| Formula | System | Functional | Remark | Highest filled level relative to the polar Pca21 phase's (aligned at the anions) [eV] | Lowest empty level relative to the polar Pca21 phase's (aligned at the anions) [eV] |
|---|---|---|---|---|---|
| antipolar orthorhombic (Pbca) Hf0.5Zr0.5O2 with Sr on 3.12% of the cation sites, compensating vacancies on 1.56% of the O sites and uncompensated vacancies on 1.56% of the O sites | stress-free, one quasi-random Zr16Hf15SrO62 cell | HSE06 on r2SCAN+rVV10 geometries | not checked against measurements | 0.08 | 0.04 |
| m-phase Hf0.5Zr0.5O2 (P21/c) containing scandium at 9.38% and phosphorus at 9.38% of all cations | fully relaxed, single Hf13Zr13Sc3P3O64 SQS | HSE06 on r2SCAN+rVV10 geometries | not checked against measurements | 0.07 | -0.22 |
| Sr/Ta co-doped orthorhombic Pbcn HfO2 with 6.25% Sr and 12.5% Ta on the cation sites | fully relaxed, single Hf26Ta4Sr2O64 SQS | HSE06 on r2SCAN+rVV10 geometries | not checked against measurements | -0.18 | -0.08 |
| Mg+Ta co-substituted ZrO2 with the tetragonal P42/nmc structure (cation-site fractions: 6.25% Mg, 12.5% Ta) | fully relaxed, single Zr26Ta4Mg2O64 SQS | HSE06 on r2SCAN+rVV10 geometries | not checked against measurements | -0.20 | -0.05 |
| tantalum- and nitrogen-doped tetragonal Hf0.5Zr0.5O2 (space group P42/nmc) with Ta on 12.5% of the cation sites and N on 6.25% of the anion sites | fully relaxed, single Hf14Zr14Ta4O60N4 SQS | HSE06 on r2SCAN+rVV10 geometries | not checked against measurements | -0.15 | 0.19 |
| non-polar orthorhombic (Pbcn) Hf0.5Zr0.5O2 with N on 3.12% of the anion sites and F on 3.12% of the anion sites | stress-free, one quasi-random Hf16Zr16O60N2F2 cell | HSE06 on r2SCAN+rVV10 geometries | not checked against measurements | 0.12 | 0.25 |
| antipolar orthorhombic Pbca ZrO2 with a praseodymium cation fraction of 6.25% and a compensating oxygen-vacancy concentration of 1.56% of O sites | fully relaxed, single Zr30Pr2O63 SQS | HSE06 on r2SCAN+rVV10 geometries | not checked against measurements; 4f levels left out | -0.07 | 0.05 |
| scandium- and hydrogen-doped tetragonal HfO2 (space group P42/nmc) with Sc on 6.25% of the cation sites and H on 3.12% of the anion sites | fully relaxed, single Hf30Sc2O62H2 SQS | HSE06 on r2SCAN+rVV10 geometries | not checked against measurements | 0.14 | 0.23 |
| tetragonal (P42/nmc) HfO2 with Sr on 6.25% of the cation sites and W on 6.25% of the cation sites | stress-free, one quasi-random Hf28Sr2W2O64 cell | HSE06 on r2SCAN+rVV10 geometries | not checked against measurements; the tetragonal cell is distorted, and is tetragonal only on average | 0.11 | 0.35 |
| tetragonal (P42/nmc) HfO2 with Si on 3.12% of the cation sites and Ce on 3.12% of the cation sites | stress-free, one quasi-random Hf30SiCeO64 cell | HSE06 on r2SCAN+rVV10 geometries | not checked against measurements; the tetragonal cell is distorted, and is tetragonal only on average | -0.10 | 0.00 |
| Al/Mo co-doped orthorhombic Pbcn HfO2 with 12.5% Al and 6.25% Mo on the cation sites | fully relaxed, single Hf26Al4Mo2O64 SQS | HSE06 on r2SCAN+rVV10 geometries | not checked against measurements | -0.08 | 0.07 |
| antipolar Pbca polymorph of ZrO2 containing 6.25% yttrium in its cation sublattice and 3.12% hydrogen in its anion sublattice | fully relaxed, single Zr30Y2O62H2 SQS | HSE06 on r2SCAN+rVV10 geometries | not checked against measurements | -0.08 | -0.18 |
| Sr+Ta co-substituted ZrO2 with the tetragonal P42/nmc structure (cation-site fractions: 3.12% Sr, 6.25% Ta) | fully relaxed, single Zr29Ta2SrO64 SQS | HSE06 on r2SCAN+rVV10 geometries | not checked against measurements | -0.13 | 0.14 |
| orthorhombic antipolar HfO2 (space group No. 61, Pbca) containing magnesium on 3.12% and tungsten on 3.12% of its cation sites | fully relaxed, single Hf30MgWO64 SQS | HSE06 on r2SCAN+rVV10 geometries | not checked against measurements | -0.14 | -0.04 |
| Sc-doped tetragonal (P42/nmc) Hf0.75Zr0.25O2 with Sc on 12.5% of cation sites and compensating vacancies on 3.12% of O sites | fully relaxed, single Hf21Zr7Sc4O62 SQS | HSE06 on r2SCAN+rVV10 geometries | not checked against measurements | -0.07 | 0.32 |
| orthorhombic antipolar ZrO2 (space group No. 61, Pbca) containing calcium on 6.25% and tungsten on 6.25% of its cation sites | fully relaxed, single Zr28Ca2W2O64 SQS | HSE06 on r2SCAN+rVV10 geometries | not checked against measurements | -0.07 | -0.10 |
| non-polar orthorhombic (Pbcn) ZrO2 with Sc on 6.25% of the cation sites and Cl on 3.12% of the anion sites | stress-free, one quasi-random Zr30Sc2O62Cl2 cell | HSE06 on r2SCAN+rVV10 geometries | not checked against measurements | -0.28 | 0.18 |
| scandium- and hydrogen-doped tetragonal ZrO2 (space group P42/nmc) with Sc on 6.25% of the cation sites and H on 3.12% of the anion sites | fully relaxed, single Zr30Sc2O62H2 SQS | HSE06 on r2SCAN+rVV10 geometries | not checked against measurements | 0.15 | 0.09 |
| Ba+Mo co-substituted HfO2 with the tetragonal P42/nmc structure (cation-site fractions: 3.12% Ba, 3.12% Mo) | fully relaxed, single Hf30BaMoO64 SQS | HSE06 on r2SCAN+rVV10 geometries | not checked against measurements | -0.30 | 0.51 |
| tetragonal (P42/nmc) Hf0.5Zr0.5O2 with Al on 9.38% of the cation sites and V on 9.38% of the cation sites | stress-free, one quasi-random Hf13Zr13Al3V3O64 cell | HSE06 on r2SCAN+rVV10 geometries | not checked against measurements; the tetragonal cell is distorted, and is tetragonal only on average | -0.07 | 0.39 |